Computed values

Task: estimate the r2SCAN result for the C_N-Ge_Si associate in beta-silicon nitride (space group P6_3/m, #176) (q = +1, N site (3 × Si, 1.73 Å)) (remark: such values missed their lab check).
Answer: initial-state N 1s binding-energy shift from the perfect crystal (one atom 2.9 Å from the defect's centre) 0.49 eV, initial-state N 1s binding-energy shift from the perfect crystal (one atom 3.1 Å from the defect's centre) 0.39 eV, initial-state N 1s binding-energy shift from the perfect crystal (one atom 3.2 Å from the defect's centre) 0.73 eV, initial-state Si 2p binding-energy shift from the perfect crystal (one atom 3.4 Å from the defect's centre, the lower in value of 2 sorts there) 0.40 eV, initial-state Si 2p binding-energy shift from the perfect crystal (one atom 3.4 Å from the defect's centre, the higher in value of 2 sorts there) 0.95 eV and initial-state Si 2p binding-energy shift from the perfect crystal (one atom 3.5 Å from the defect's centre) 0.95 eV

Task: estimate the r2SCAN result for S on N's site in wurtzite AlN (space group P63mc) (charge +1) (remark: such values missed their lab check).
Answer: initial-state N 1s binding-energy shift from the perfect crystal (mean over 3 atoms 3.1 Å from the defect's centre) 0.45 eV, initial-state N 1s binding-energy shift from the perfect crystal (mean over 8 atoms 3.2 Å from the defect's centre) 0.55 eV and initial-state N 1s binding-energy shift from the perfect crystal (one atom 4.9 Å from the defect's centre) 0.69 eV